reaction Ru(dmbd)(CO)3* + O* → Ru(CH3C(CH)C(CH2)CH3)(CO)3* + OH* on Ru(0001) precovered with 5.0 O per nm², 1.59 nm² cell, dmbd: 2,3-dimethylbutadiene | rev-vdW-DF2 (remark: this method missed its lab check on clean surfaces' barriers) | ΔE‡ from the separately adsorbed reactants 1.50 eV
Langmuir–Hinshelwood step RhCl(CO)<sub>2</sub>* + Si* → Rh(CO)<sub>2</sub>* + SiCl* on the (111) surface of Rh precovered with 9.9 Si per nm², 1.01 nm² surface supercell | optB88-vdW//rev-vdW-DF2 (remark: the same calculation in rev-vdW-DF2 missed its lab check on clean surfaces' barriers; a pose with a barely broken bond is lower; an adsorbed state may be short-lived; it may split as it lands; the surface itself rearranges; the path may rise further; only an estimate, as no saddle converged; the top lies below the separated reactants or products) | ΔE‡ from the separately adsorbed reactants -0.09 eV